Compound	Functional	Remark	n-type Schottky barrier [eV]	p-type Schottky barrier [eV]
Mo3B2 (110) (P4/mbm) deposited on GaPO4 (0001) (P3121)	r2SCAN+rVV10 with HSE06 band edges	this method failed a lab check: a barrier's change between two metals on one substrate	2.26	4.45
Pd4Se (001) (P-421c) deposited on BiVO4 (010) (Pbcn)	r2SCAN+rVV10 with HSE06 band edges	this method failed a lab check: a barrier's change between two metals on one substrate	0.627	2.92
Pt (100) (Fm-3m) deposited on RbH (100) (Fm-3m)	r2SCAN+rVV10 with HSE06 band edges	this method failed a lab check: a barrier's change between two metals on one substrate	0.357	3.54
Pm-3m ScPd3(111) on P-3m1 Ge2Sb2Te5(0001)	r2SCAN+rVV10 with HSE06 band edges	this method failed a lab check: a barrier's change between two metals on one substrate	-0.0600	0.393
TmAu (100) (Pm-3m) deposited on SrBi2Ta2O9 (100) (Cmc21)	r2SCAN+rVV10 with HSE06 band edges	this method failed a lab check: a barrier's change between two metals on one substrate; 4f levels left out	0.468	3.27
Sb (01-15) (R-3m) deposited on CaSnO3 (010) (Pnma)	r2SCAN+rVV10 with HSE06 band edges	this method failed a lab check: a barrier's change between two metals on one substrate	1.16	3.05
P63/mmc Hf(0001) on Pmc21 AlInN2(110) [wurtzite (10-10)], fit 2	r2SCAN+rVV10 with HSE06 band edges	this method failed a lab check: a barrier's change between two metals on one substrate	0.284	2.23
Ta5B6 (111) (Cmmm) deposited on SrCuAs (10-10) (P63/mmc)	r2SCAN+rVV10 with HSE06 band edges	this method failed a lab check: a barrier's change between two metals on one substrate	0.599	-0.0745